{"formula": "hexagonal Ti4GaC2Se", "sg": "P-6m2", "case": "niobium dopant on a titanium site (Nb_Ti) (site 2 of 2), 1 of 16 replaced", "xc": "HSE06", "near-Fermi-level density of states (DOS, window half-width ≈ 0.4 eV) [states/eV per atom]": 0.227}
{"formula": "monoclinic La6CO5 (010)", "sg": "C2/m", "case": "film 5.5 angstroms in thickness", "xc": "WC", "near-Fermi-level density of states (DOS, window half-width ≈ 0.2 eV) [states/eV per atom]": 0.756}
{"formula": "tetragonal Cu4TlS3", "sg": "P4/mmm", "case": "neutral sulfur vacancy defect (Vac_S) (8-fold site), 32 atoms per supercell", "xc": "r2SCAN", "near-Fermi-level density of states (DOS, window half-width ≈ 0.4 eV) [states/eV per atom]": 0.590}
{"formula": "Mn4Co8Zn3In", "sg": "Pm-3m", "xc": "MACE-MPA-0 (machine-learned potential)", "bulk modulus B [GPa]": 153}
{"formula": "K3ScCl6", "sg": "R-3", "case": "neutral Sc-on-K antisite (site 1 of 2), 30-atom cell", "xc": "r2SCAN", "net spin magnetic moment per cell [Bohr magnetons]": 2, "largest local magnetic moment (spin contribution) [Bohr magnetons]": 0.595}
{"formula": "trigonal Na6OTe2", "sg": "P-3m1", "case": "neutral sodium vacancy defect (Vac_Na), 27 atoms per supercell", "xc": "HSE06", "calculated widest gap in the density of states around E_F [eV]": 2.159, "calculated HOMO-LUMO gap [eV]": 0.079, "net spin magnetic moment per cell [Bohr magnetons]": 1, "largest local magnetic moment (spin contribution) [Bohr magnetons]": 0.387}
{"formula": "AgInSe2", "sg": "R-3m", "case": "Mn substituting for Ag, 1 in 7", "xc": "HSE06", "remark": "doubtful: it includes the strain energy of another functional's geometry", "substitutional energy [eV]": -1.52}
{"formula": "rhombohedral KNbO3 (10-11)", "sg": "R-3", "case": "film 9.1 angstroms in thickness", "xc": "HSEsol", "electron affinity (EA) [eV]": 1.50}